Simulation summary

Calculations on AuSnBi (F-43m) with HSE06 yield a bulk modulus of 70 GPa.

With PET-OMAD-S (machine-learned potential), we obtain for BaAu2Sn2 (I4/mmm) a bulk modulus of 63 GPa.

With optB88-vdW, we obtain for Ba4SbSe2Br (I4/mmm) a bulk modulus of 31 GPa.

Calculations on Cs2RbTlCl4 (I4/mmm) with PBEsol yield a bulk modulus of 17 GPa.

Calculations on BaPtCdSn2 (Imm2) with MACE-MPA-0 (machine-learned potential) yield a bulk modulus of 48 GPa.

Calculations on ZnSiO3 (C2/m) with PET-OMat-S (machine-learned potential) yield a bulk modulus of 166 GPa. Experimentally, ZnSiO3 (high-pressure P21/c clinopyroxene) has a bulk modulus of 68 GPa (high-pressure phase, K0 referred to zero pressure).

With PBEsol, we obtain for Y2AgSn (P4/mmm) a bulk modulus of 72 GPa.

Calculations on Sr4ZnO5 (I4/mmm) with rigid-ion Morse (force field) yield a bulk modulus of 79 GPa.